Calculated properties

r2SCAN+rVV10//rev-vdW-DF2 run on the reaction Al(N(CH3)2)3F* → Al(N(CH3)2)3* + F* on Al-terminated D023-ZrAl3(110) (remark: this method puts whole depositions too far uphill) finished: ΔE_rxn (species adsorbed separately) = -0.20 eV
r2SCAN+rVV10//rev-vdW-DF2 run on elementary step BH3* → BH2* + H* on the Ru(10-15) surface precovered by 2.4 Me-amd nm⁻², 1.69 nm² cell, Me-amd: N,N'-dimethylacetamidinate (remark: not checked against measurements) finished: ΔE_rxn (species adsorbed separately) = -0.44 eV
rev-vdW-DF2 run on elementary step SiH2OCH3(ad) → CH3O(ad) + SiH2(ad) on HfSi(210) terminated by Si atoms (axis order b < c < a) (remark: not checked against measurements) finished: ΔE_rxn (species adsorbed separately) = -0.07 eV
RPBE//rev-vdW-DF2 run on the reaction SiH3CH3* → CH3* + SiH3* on Si-terminated Mo3Si(110) precovered with 5.9 I per nm², 1.35 nm² cell (remark: not checked against measurements; an adsorbed state may be short-lived) finished: ΔE_rxn (species adsorbed separately) = 2.24 eV
r2SCAN+rVV10 run on (2×1)-reconstructed Si(100) carrying one Br on every dimer atom, etch step (*Si)2SiBr2 + H(g) → (*Si)SiHBr2 + *Si• (H• breaking the Si-Si back bond; once the site has reacted with 1 Br2), 1.18 nm² cell (remark: not checked against measurements; includes the strain of a crowded layer; one ligand starts as a bridge to another atom; other bonds change too) finished: reaction energy from the separated reactants to the product, at the best site found = -2.34 eV
r2SCAN+rVV10//rev-vdW-DF2 run on elementary step HCOOH* → CHOH* + O* on the Rh(111) surface precovered by 2.5 Me-amd nm⁻², 1.57 nm² cell, Me-amd: N,N'-dimethylacetamidinate (remark: not checked against measurements; the slab's lower magnetic state isn't used) finished: ΔE_rxn (species adsorbed separately) = 0.05 eV
optB88-vdW//rev-vdW-DF2 run on decomposition of surface-bound SiHF2 to surface-bound SiF2 and H on Si-terminated ZrSi2(021) (c < a < b) (remark: not checked against measurements) finished: ΔE_rxn (species adsorbed separately) = -0.31 eV
optB88-vdW//rev-vdW-DF2 run on dissociation step *CHCHCHCCH → *CHCCH + *C2H2 on the (110) facet of CoSi2 terminated by both Co and Si (remark: not checked against measurements) finished: ΔE_rxn (species adsorbed separately) = 0.77 eV
rev-vdW-DF2 run on elementary step CH2* + * → CH* + H* on Ir(100) (remark: not checked against measurements) finished: ΔE_rxn (species adsorbed separately) = -0.81 eV
r2SCAN+rVV10//rev-vdW-DF2 run on dissociation of adsorbed CO into C* and O* on Al/Co-terminated CoAl(110) precovered with 6.6 CO nm⁻², 0.91 nm² cell (remark: not checked against measurements; the layer rearranges into a higher form than its reference, and a lower one may exist; the energy of spin polarization is rev-vdW-DF2's; the slab's lower magnetic state isn't used) finished: ΔE_rxn (species adsorbed separately) = -0.32 eV
optB88-vdW//rev-vdW-DF2 run on reaction Al(CH3CH(CH2)CH3)2(Me-amd)* → Al(CH3CH(CH2)CH3)2* + Me-amd* on Al/Cu-terminated θ-CuAl2(101), Me-amd: N,N'-dimethylacetamidinate (remark: this method puts whole depositions too far uphill) finished: ΔE_rxn (species adsorbed separately) = 0.08 eV
rev-vdW-DF2 run on the reaction cyclo[C(O)CCHCH2CHCCH2CH2]* → CCHCH2CHCCH2CH2CO* on Pt(111) (remark: not checked against measurements) finished: ΔE_rxn (species adsorbed separately) = -0.65 eV
RPBE//rev-vdW-DF2 run on the reaction Cu(cyclo[CCHCHCHCH])* → Cu* + cyclo[CCHCHCHCH]* on Al/Cu-terminated η2-CuAl(001) (axes b < c < a) (remark: this method puts whole depositions too far uphill) finished: ΔE_rxn (species adsorbed separately) = 0.05 eV
optB88-vdW//rev-vdW-DF2 run on the reaction Si2H6* → SiH3SiH2* + H* on Si-terminated PtSi(011) (axes b < a < c) precovered with 3.8 CH2CHCH2 per nm², 1.58 nm² cell (remark: not checked against measurements) finished: ΔE_rxn (species adsorbed separately) = -0.79 eV
r2SCAN+rVV10 run on MgAl2O4 glass, reaction Al-O + HF → Al-F + H-O of one molecule with one Al-O bond, at one 1.75 Å bond picked for a low product, with the attacked Al bonded to 4 O, and the leaving O to 2 Al and 1 Mg at angles of 96° and 132° to the bond (remark: this method missed its lab check on reaction energies; a learned potential made the glass; other bonds change too; the search is unsure in glasses with a metal; the molecule falls apart with no barrier; the attacked bond doesn't fully break; includes a lasting rearrangement of the glass) finished: overall reaction energy from the free gas molecule and guest-free glass to the product (negative if downhill) = -2.19 eV
RPBE//r2SCAN+rVV10 run on CaF2(111), ligand transfer F* + HBr → Br* + HF, which hands Br to a top Ca atom (originally bonded to 7 F), 1.52 nm² cell (remark: not checked against measurements) finished: E_rxn, isolated reactants to isolated products = -0.01 eV, reaction energy to the adsorbed products, referenced to the separated reactants, excluding desorption = -0.10 eV, E_des of the gaseous product = 0.10 eV
rev-vdW-DF2//r2SCAN+rVV10 run on Mo(110), with half a layer of O in threefold hollows (2×1), reaction MoO2Cl2 → MoO2Cl* + Cl* (dissociative adsorption), 1.12 nm² cell (remark: not checked against measurements; other bonds change too; the path was followed in a higher electronic state) finished: E(product) − E(separated reactants) = -2.14 eV
RPBE//r2SCAN+rVV10 run on Ge(100)-(2×1), with one F on each dimer atom, etch step (*Ge)GeF3 + F2(g) → *GeF + GeF4(g) (F2 breaking the last Ge-Ge back bond; once the site has reacted with 2 F2), 1.28 nm² cell (remark: not checked against measurements; may include the relief of strain in an etched pit) finished: E(separated products) − E(separated reactants) = -5.84 eV
r2SCAN+rVV10 run on α-cristobalite SiO2(101) surface with a single-silanol density of 4.9 nm⁻², reaction O-Sb(NMe2)2* + H → O-Sb(NMe2)* + HNMe2 (ligand's removal by a hydrogen atom; following O-H* + Sb(NMe2)3 → O-Sb(NMe2)2* + HNMe2; the grafted Sb is bonded to one O of the surface), 1.63 nm² cell (remark: not checked against measurements) finished: energy of reaction between isolated reactants and isolated products = -1.38 eV
optB88-vdW//rev-vdW-DF2 run on CH3 loss from Si(CH3)3(OC(CH3)(CHC(CH3)(O)))* to give Si(CH3)2(OC(CH3)(CHC(CH3)(O)))* and CH3* on Cu(111) (remark: not checked against measurements) finished: ΔE_rxn (species adsorbed separately) = 0.75 eV
optB88-vdW//rev-vdW-DF2 run on reaction Mo(N(CH3)2)2* + H* → Mo(N(CH3)2)* + HN(CH3)2* on Mo/Si-terminated tetragonal MoSi2(110) (remark: this method puts whole depositions too far uphill) finished: ΔE_rxn (species adsorbed separately) = 0.65 eV
r2SCAN on r2SCAN+rVV10 geometries run on As2Se3 glass, reaction As-Se + HF → As-F + H-Se of one molecule with one As-Se bond, at one 2.41 Å bond picked for a low transition state, with the attacked As bonded to 3 Se, and the leaving Se to 2 As at an angle of 89° to the bond (remark: the same calculation in r2SCAN+rVV10 missed its lab check on reaction energies; a learned potential made the glass) finished: overall reaction energy from the free gas molecule and guest-free glass to the product (negative if downhill) = 0.28 eV
r2SCAN on r2SCAN+rVV10 geometries run on amorphous GeO2, reaction Ge-O + CH3OH → Ge-OCH3 + H-O of one molecule with one Ge-O bond, at one 1.75 Å bond picked for a low transition state, with the attacked Ge bonded to 4 O, and the leaving O to 2 Ge at an angle of 113° to the bond (remark: the same calculation in r2SCAN+rVV10 missed its lab check on reaction energies; a learned potential made the glass; the attacked bond doesn't fully break) finished: overall reaction energy from the free gas molecule and guest-free glass to the product (negative if downhill) = -0.36 eV
rev-vdW-DF2//r2SCAN+rVV10 run on Ti(0001) clean surface, reaction TiCl4 → TiCl3* + Cl* (dissociative adsorption), 1.19 nm² cell (remark: not checked against measurements; its electronic state is in doubt; other bonds change too; r2SCAN+rVV10's magnetism here may be an artefact) finished: E(product) − E(separated reactants) = -5.57 eV